DFT results

lutetium bismuth zirconium oxide Lu15BiZr16O56 [No. 5] by DFT-r2SCAN → crystallographic density Dx 6.18 g/cc, E_compound − E_competing phases 135 meV per atom, cohesive energy per atom 7.21 eV/atom
HfZr2N4 [Cmc21] by DFT-r2SCAN → incompressibility 240 GPa
L21 Ni2HfSn, compare: mixture by BEEF-vdW against the same mixture relaxed again → BEEF-vdW energy relative to the mixture of competing phases 20 meV per atom
Cu2CdSiSe3S [No. 8] by DFT-HSE06 → theoretical direct band gap 1.69 eV, theoretical electronic band gap Eg with SOC included 1.64 eV